{"compound": "amorphous SiO2 on monolayer MoS2", "system": "Mo atom (bonded to 5 S at 2.36 to 2.37 Å; 2.4 Å from the defect's centre; 2.9 Å into the monolayer MoS2 from the other interface) at an S vacancy (charge +1; spin moment 1 μB; 1.5 Å into the monolayer MoS2 from the interface) in a stack", "method": "PBEsol ΔSCF on HSE06+D3(BJ) geometries", "remark": "atoms' shifts narrowly missed their lab check; one small model of the interface; includes a wider rearrangement of the stack; atoms move off their sites", "initial-state Mo 3d binding energy shift relative to the same atom in the defect-free structure [eV]": 0.37}